First-principles data

Within r2SCAN meta-GGA, Cs2WO2S2 (C2/c) (ε_biax = -0.75% in the (001) plane) is found to have a lowest optical-branch frequency at the BZ center (negative for an imaginary mode) of 23.70 cm⁻¹, a relative permittivity εr (electronic contribution, averaged over directions) of 3.117 and an isotropically averaged refractive index n(λ → ∞) of 1.765. NbReS3Se (P3m1) was studied in HSE06+D3(BJ), where its enthalpy of formation equals -0.82 eV per atom. the La-Cu-In compound La4CuIn3 (Pmm2) was studied in r2SCAN+rVV10, where its enthalpy of formation equals -0.46 eV per atom. the indium telluride In2Te (Cmcm) (ε_biax = -2% in the (100) plane) was studied in r2SCAN meta-GGA, where its lowest optical-branch frequency at the BZ center (negative for an imaginary mode) equals 28.70 cm⁻¹. Within rVV10, GaB2N2As (P3m1) is found to have an enthalpy of formation of -0.05 eV per atom. As2SO (P-1) was studied in r2SCAN+D3(BJ), where its compression modulus equals 21 GPa. Within WC, the Zr-Ru-Sn compound ZrRuSn (P-62m) (keeping the ZrRuAl lattice) is found to have a magnetization M of 0.00 μB/atom. KLi2AsBr6 (R-3) was studied in DFT (PBEsol), where its static dielectric constant ε0 equals 10.4. Within r2SCAN meta-GGA, the Sc-Rh-Pt-Pd compound ScRhPtPd (Pmmm) is found to have an atomic volume of 15.4 A^3/atom. β-SrCN2 (R-3m) was studied in DFT (PBEsol), where its conduction-band effective mass equals 0.58 m₀. Within MS0, K4SeSO6 (P3m1) (ε_biax = -2% in the (0001) plane) is found to have a total energy per atom referenced to zero strain of 3.483 meV atom⁻¹ and a mean in-plane stress (negative in compression) of -1.302 GPa. Within DFT-LDA, Tl4O4ClFI2 (Fmm2) is found to have an atomic volume of 21.8 A^3/atom. Ti3W2Zn (Cmmm) was studied in rSCAN (remark: doubtful: it includes the strain energy of another functional's geometry), where its enthalpy of formation equals -0.04 eV per atom. the Pt-Ni-Au compound Pt3Ni2Au (P4/mmm) (at 7.5 GPa) was studied in PBEsol+DMFT, where its calculated electronic band gap equals 0.00 eV. PbSe2O6 (P21/c) was studied in WC, where its enthalpy of formation equals -0.57 eV per atom. CdBeSSe (P-4m2) was studied in PET-MAD-S 1.6 (machine-learned potential), where its atomic volume equals 20.8 A^3/atom. Within optB86b-vdW, the magnesium mercury iodide Mg2HgI4 (R-3m) is found to have an enthalpy of formation of -1.20 eV per atom. Within DFT (PBEsol), the lithium aluminum phosphide Li3AlP2 (Ibam) is found to have a lowest optical-branch frequency at the BZ center (negative for an imaginary mode) of 70.35 cm⁻¹. Within DFT-LDA, the potassium palladium hydride K2PdH2 (I4/mmm) (remark: without LO-TO splitting) is found to have a highest-frequency Γ mode without LO–TO splitting of 1746 cm⁻¹. Within rev-vdW-DF2, the Rh-Cd-Au-Zn compound RhCdAuZn3 (I4/mmm) is found to have a calculated electronic band gap of 0.00 eV. the copper indium nitride Cu2InN (R-3m) was studied in DFT-LDA, where its calculated electronic band gap equals 0.00 eV. Within r2SCAN meta-GGA, the tungsten silicide W3Si4 (I4/mmm) is found to have an atomic volume of 13.7 A^3/atom. the lead zinc selenide PbZnSe2 (Cm) (keeping the CdZnSe2 lattice) was studied in PET-OMAD-S (machine-learned potential), where its lowest optical-branch frequency at the BZ center (negative for an imaginary mode) equals 39.59 cm⁻¹. Within DFT (PBEsol), Pt4SiP (R-3m) is found to have a DOS near EF (about ±0.2 eV) of 0.790 states/eV per atom, an intraband plasma frequency ωp (isotropic average) of 5.589 eV, a bare in-plane plasma frequency ωp,ab of 5.572 eV, a Drude ħω_p (c-axis component) of 5.622 eV, an orientation-averaged ρλ product of 8.096 10⁻¹⁶ Ω m² and an ab-plane ρ × λ of 8.136 10⁻¹⁶ Ω m².